Task: estimate the PBE+U result for SrGd2Pd6P6 (Immm, No. 71).
Answer: E_form -0.91 eV/atom

Task: estimate the PET-OMat-S (machine-learned potential) result for WS3 (Imma, No. 74) (+1% biaxial strain in the (010) plane).
Answer: energy relative to the unstrained structure 2.694 meV atom⁻¹ and mean in-plane stress (negative in compression) 2.057 GPa